Computed values

r2SCAN run on MgNaO₆WY (Pc), (1 0 -1) face finished: surface energy = 1.3 J/m2
r²SCAN+U run on NiGa2O4 (Imma) finished: volume = 10 Å³/atom
r2SCAN run on Ba₃S₇Ta₂ (I4/mmm) finished: net moment = 0.0 μB/atom
r2SCAN run on Ag₁₆Ge₈Mg₇O₃₂Pb (I-4) finished: net moment = 0.0 μB/atom
r2SCAN run on Co₄Ge₇U₃ (I4/mmm) finished: energy of formation = -0.4 eV/atom
r²SCAN+rVV10 run on Bi₃In₂K (P-42₁m) finished: elongation of the equilibrium shape = 1.07, flatness of the equilibrium shape = 1, share of the equilibrium shape on its main form of face = 42 %, mean surface energy of the equilibrium shape = 0.427 J/m², formation energy of a 5 nm particle = -0.103 eV per atom, sphericity of the equilibrium shape = 0.96
r²SCAN, against HSE06's band edges run on Hf₃N₂O₃ (Cmcm), Cr incorporated on the Hf sublattice finished: defect's donor level, below the conduction-band bottom = 3.40 eV, defect's acceptor level, above the valence-band top = 1.74 eV, defect's deepest level, from the nearer band edge = 1.74 eV
r2SCAN run on Ga₃Ni₂Sr₃ (C2/m), face: (0 0 1) finished: share of the equilibrium shape on {001} = 19 %
r2SCAN run on AsGe₂Pd₈ (R-3c) finished: energy of formation = -0.4 eV/atom
r2SCAN run on AlMoO₇V (Pnma) finished: static permittivity = 9
r2SCAN run on La2Be2GeO7 (P-421m), (301) surface finished: surface energy = 1.2 J/m2
optB88-vdW run on 1T-platinum(IV) sulfide (P-3m1) finished: calculated band gap = 0.4 eV; vs expt.: band gap 0.95 eV (layer-type structure)
r2SCAN run on MgPaPt₂ (Fm-3m) finished: energy of formation = -0.9 eV/atom
r²SCAN+rVV10 run on Cu2CdGeTe2S2 (Fmm2) finished: shear modulus = 24 GPa, Young's modulus = 64 GPa
r²SCANh run on In₈Mg₁₅N₃₂P₈Sn (P1) finished: calculated band gap with spin-orbit coupling = 1.73 eV, density = 4.56 g/cm³, energy above competing phases = 45 meV/atom
r2SCAN run on AlZr₃ (P6₃/mmc), (20-21) face finished: surface energy = 1.8 J/m2
r²SCAN+rVV10 run on Ca₂N₂Zr (P-3m1) finished: net moment = 0.0 μB/atom
r²SCAN+rVV10 run on SbSc₃Te₂ (R-3m) finished: net moment = 0.0 μB/atom
r2SCAN run on Ca₃Li₆Sn₅ (Immm), (0 0 1) face finished: adsorption energy of whole NH3 in r2SCAN = -0.83 eV
r2SCAN run on As₄Ga₂SiZn (I-42m) finished: energy of formation = -0.4 eV/atom
DD-r²SCANH run on weberite-type Dy₃O₇Ta (C222₁) (remark: 4f levels left out) finished: excess of the least direct gap over the band gap by DD-r2SCANH = 0.25 eV
r2SCAN run on C54-titanium disilicide finished: mean energy of a set of vacancies = 2.47 eV
r2SCAN run on BaRu2Ge2 (Fddd) finished: net moment = 0.0 μB/atom
HSE06 run on Mg8ZnN6 (P-1) finished: calculated least direct gap = 2.51 eV
r²SCANh run on Ag8Hf3Sn(PO4)8 (P-1) finished: volume = 14 Å³/atom
an optimally tuned hybrid with spin-orbit coupling run on HgMgS₄Zn₂ (I-42m) finished: calculated band gap = 3.2 eV
r²SCAN+rVV10 run on CaTeO3 (Pca21) finished: density = 4.26 g/cm³, energy above competing phases = 48 meV/atom, cohesive energy = 4.79 eV/atom
r²SCAN+rVV10 run on Ti3GeC2 (P63/mmc), (10-11) surface finished: surface energy = 2.5 J/m2
PBEsol run on layered hexagonal MgMoN₂, (0001) face finished: ionization energy = 3.5 eV
r²SCAN+rVV10 run on BaCuTe₂ (P4/nmm) finished: volume = 30 Å³/atom
HSE06 run on Ag₂GeMgS₄ (I-4) finished: calculated least direct gap = 2.46 eV, calculated band gap with spin-orbit coupling = 2.45 eV, density = 4.05 g/cm³, energy above competing phases = -14 meV/atom
r2SCAN run on Ag7Cd4InGe4S16 (P1) finished: net moment = 0.0 μB/atom